Computed values

Crystal  Space group  Theory  Remark  Result
PtCoO2(01-12) [R-3m] deposited on PbBi2S4(001) [Pnma]  -  r2SCAN+rVV10  this method failed a lab check: work of separation  work of separation 1.03 J/m²
Au(111) [Fm-3m] deposited on ThCu2P2(0001) [P-3m1]  -  r2SCAN+rVV10  -  shortest distance across 2.50 Å; interface dipole 0.653 eV
O3Sr2Y  Immm  r2SCAN  -  volume 16 Å³ per atom
monolayer SnSb2Te4 stacked on monolayer Sb2Te3  -  r2SCAN+rVV10 with HSE06 band edges  -  electron barrier from the lower sheet into the upper 0.0221 eV
ZrPtGe(001) [Pnma] deposited on TmIn3(100) [Pm-3m]  -  r2SCAN+rVV10  -  work of separation 2.66 J/m²; shortest distance across 2.68 Å; contact potential 0.905 eV
P-43m Cu3VS4(110) on Fd-3m Bi2Sn2O7(110)  -  r2SCAN+rVV10 with HSE06 band edges  -  valence offset (film less substrate) 2.36 eV; conduction offset (film less substrate) 0.855 eV
AlWO4(20-1) [C2/m] deposited on CuInSe2(101) [I-42d]  -  r2SCAN+rVV10 with HSE06 band edges  -  valence offset (film less substrate) -1.45 eV; conduction offset (film less substrate) 0.140 eV
C2/m Ta2Te3(20-1) on Fm-3m Au(111)  -  r2SCAN+rVV10  -  work of separation 0.833 J/m²; shortest distance across 2.79 Å; contact potential -0.424 eV
AlSb(110) [F-43m] deposited on Ba2ZnSb2(010) [Ibam]  -  r2SCAN+rVV10  -  work of separation 0.477 J/m²; shortest distance across 2.85 Å; interface dipole 1.46 eV
Ti3Pt–amorphous HfSiO4 interface  -  r2SCAN  a learned potential made the glass; this method failed a lab check: effective work function on HfO₂  effective work function 3.98 eV
F-43m ZnTe(100) on R-3m LaCuO2(01-12)  -  r2SCAN+rVV10 with HSE06 band edges  -  valence offset (film less substrate) 1.61 eV; conduction offset (film less substrate) -0.173 eV
ZnSnAs2(110) [I-42d] deposited on Cs2ZrCl6(110) [Fm-3m]  -  r2SCAN+rVV10 with HSE06 band edges  -  valence offset (film less substrate) 3.08 eV; conduction offset (film less substrate) -1.20 eV
Ag2SO4(111) [Fddd] deposited on AgScSe2(0001) [P-3m1]  -  r2SCAN+rVV10  -  work of separation 1.07 J/m²; shortest distance across 2.21 Å; interface dipole 1.07 eV
K on Ge(111)  -  r2SCAN  -  interface energy 0.0129 J/m²
Fm-3m Al(100) on Pnnm FeP2(101)  -  r2SCAN+rVV10 with HSE06 band edges  this method failed a lab check: a barrier's change between two metals on one substrate  electron barrier 0.400 eV; hole barrier 1.21 eV
W(110) [Im-3m] deposited on TiC(100) [Fm-3m]  -  r2SCAN+rVV10  -  work of separation 4.49 J/m²; shortest distance across 2.13 Å; contact potential 0.388 eV